First-principles data

Compound	System	Theory	Shortest bond length Hf-O [Å]	Longest bond length Hf-O [Å]	Bond length Hf-O (to the adsorbate) [Å]
surface-hydroxylated m-HfO2(-111) (2.3 OH_t and 2.3 OH_br per nm²)	surface Hf atom (bonded to 6 O, and to O of the adsorbate; 1.8 Å below the adsorbate-free surface's top heavy atom) beside intact adsorbed iPrOH, adsorption density 0.76 nm⁻²	r2SCAN+rVV10	2.07	2.25	2.26